Computed values

monoclinic HfO2 [P21/c], Cu migration by the interstitial mechanism, path: the lowest for long-range travel, charge +2 by r2SCAN meta-GGA (remark: not checked against measurements) → E_mig 3.15 eV
MnP-type NiSi [Pnma], vacancy-mediated B diffusion on the Si sublattice, path: the lowest for long-range travel along one line by r2SCAN meta-GGA (remark: not checked against measurements) → E_mig 0.87 eV
C54-TiSi2, vacancy-mediated P diffusion on the Si sublattice, path: the lowest for long-range travel along one line by r2SCAN meta-GGA (remark: not checked against measurements) → E_mig 0.91 eV
hexagonal La2O3 [P-3m1], In migration by the vacancy mechanism, path: the lowest for long-range travel within one plane, on La's site, paired with a vacancy of La, charge -3 by DFT (PBEsol) (remark: not checked against measurements) → E_mig 1.52 eV